Calculated properties

a parallel bilayer of Bi2SeTe2 with its upper layer shifted 5/6 of the cell's long diagonal from AbCaB BcAbC stacking, sites lettered from the bottom, anions in capitals, AbCaB CaBcA is at 1/3 / r²SCAN+rVV10 (remark: not checked against measurements) / energy relative to AbCaB CaBcA stacking 79.91 meV per unit cell / vertical distance between the nearest atomic planes of adjacent layers 3.694 Å